With r2SCANh, we obtain for Zn8In8Al7BO32 in No. 42 a V/N of 11 Å^3/atom.
Calculations on SmSbO4 in No. 14 with r2SCAN yield a V/N of 13 Å^3/atom.
With r2SCAN, we obtain for Hf3Fe8Al in No. 160 a V/N of 14 Å^3/atom.
Calculations on GaO(CH4N2)(CH4PO3N2)(CH5PO3N2)2(OH)2 in P1 with r2SCAN+rVV10 yield a V/N of 9 Å^3/atom.